Simulation summary

DFT (PBEsol) predicts that Ge₄RuP₄ [P1] (-0.75% uniaxial strain along [100]) has a calculated minimum direct energy gap of 1.146 eV.
r2SCAN meta-GGA gives TlGaO₂ [Ima2] a calculated Eg of 2.73 eV.